DFT results

r2SCAN+rVV10 run on ZrCu2S3 (space group P2_1/m, monoclinic) finished: nearest-neighbour bond length d(Cu–S) = 2.32 angstrom, nearest-neighbour bond length d(Zr–S) = 2.39 angstrom
DFT (r2SCAN) run on Hf3CN2 (space group Immm, orthorhombic) finished: nearest-neighbour bond length d(Hf–C) = 2.26 angstrom, nearest-neighbour bond length d(Hf–N) = 2.28 angstrom
r2SCAN+rVV10 run on NbKOBr4 (space group C2, monoclinic) finished: nearest-neighbour bond length d(Nb–O) = 1.76 angstrom, nearest-neighbour bond length d(Nb–Br) = 2.55 angstrom, nearest-neighbour bond length d(K–Br) = 3.30 angstrom
DFT (r2SCAN) run on Ti3CN2 (space group Immm) finished: nearest-neighbour bond length d(Ti–C) = 2.12 angstrom, nearest-neighbour bond length d(Ti–N) = 2.13 angstrom
DFT (r2SCAN) run on Ca2BiO6As (space group Cmc2_1, orthorhombic) finished: nearest-neighbour bond length d(As–O) = 1.69 angstrom, nearest-neighbour bond length d(Bi–O) = 2.20 angstrom, nearest-neighbour bond length d(Ca–O) = 2.29 angstrom
r2SCAN+rVV10 run on cubic GeTe (space group Fm-3m) finished: nearest-neighbour bond length d(Ge–Te) = 2.97 angstrom
DFT (r2SCAN) run on LaP5O14 (space group P2_1/c, monoclinic) finished: nearest-neighbour bond length d(P–O) = 1.46 angstrom, nearest-neighbour bond length d(La–O) = 2.46 angstrom
DFT (r2SCAN) run on GdIr2 (space group Fd-3m) finished: Ir–Ir nearest-neighbor distance = 2.67 angstrom, nearest-neighbour bond length d(Gd–Ir) = 3.14 angstrom
DFT (r2SCAN) run on D019 Ir3Mo finished: Ir–Ir nearest-neighbor distance = 2.71 angstrom, nearest-neighbour bond length d(Mo–Ir) = 2.71 angstrom
DFT (r2SCAN) run on Sr2MnO3Cl (space group P4/nmm) finished: nearest-neighbour bond length d(Mn–O) = 1.96 angstrom, nearest-neighbour bond length d(Sr–O) = 2.45 angstrom, nearest-neighbour bond length d(Sr–Cl) = 2.99 angstrom
r2SCAN+rVV10 run on Ge4As2Te7 (space group R-3m, rhombohedral) finished: nearest-neighbour bond length d(As–Te) = 2.84 angstrom, nearest-neighbour bond length d(Ge–Te) = 2.93 angstrom
DFT (r2SCAN) run on VSbO4 (space group I41md) finished: nearest-neighbour bond length d(Sb–O) = 1.97 angstrom, nearest-neighbour bond length d(V–O) = 1.97 angstrom
DFT (r2SCAN) run on antiperovskite Cr3AsN finished: nearest-neighbour bond length d(Cr–N) = 1.98 angstrom, nearest-neighbour bond length d(Cr–As) = 2.46 angstrom
DFT (r2SCAN) run on monoclinic Ta6S finished: nearest-neighbour bond length d(Ta–S) = 2.45 angstrom, Ta–Ta nearest-neighbor distance = 2.64 angstrom
DFT (r2SCAN) run on N-Nb2O5 finished: nearest-neighbour bond length d(Nb–O) = 1.75 angstrom
DFT (r2SCAN) run on RbBF4 (space group Pnma, orthorhombic) finished: nearest-neighbour bond length d(B–F) = 1.39 angstrom, nearest-neighbour bond length d(Rb–F) = 2.89 angstrom